crystal, system, functional, remark, log10 of the prefactor of the reaction from the adsorbed state in s⁻¹ (250 °C), log10 of the rate constant of the reaction from the adsorbed state in s⁻¹ (250 °C)
bare Cu(111) surface, "reaction [CH3S]* + Ru(EtCp)2 → EtCp* + [CH3S]Ru(EtCp) (Ru(EtCp)2 = bis(ethylcyclopentadienyl)ruthenium) at a full inhibitor layer of methanethiol (bound by MeSH → CH3S* + ½ H2; 6.1 per nm²), less one molecule per cell,, 1.48 nm² cell, gas at 10 Pa", transition-state theory on r²SCAN+rVV10, "not checked against measurements; a lower path may exist; from a constrained structure, not a true saddle; the products lie above the transition state; with estimated vibrations", 13.9, -14.1
a-Ta2O5 with a surface OH coverage of 4.7 per nm², "reaction O-H* + MoO2(acac)2 → O-MoO(OH)(acac)2* (MoO2(acac)2 = bis(acetylacetonato)dioxomolybdenum), 1.27 nm² cell, gas at 10 Pa", transition-state theory on r²SCAN+rVV10, this method missed its lab check on sticking probabilities; one patch of a glass that a learned potential made; the slab has a lower form; with estimated vibrations, 12.7, 3.8